Computed values

According to PBE, a two-dimensional structure of ordered BiTa0.5Nb0.5Se4 (remark: doubtful: it includes the strain energy of another functional's geometry) has an energy of mixing from BiTaSe4 and BiNbSe4 as such sheets of 0.089 meV/atom.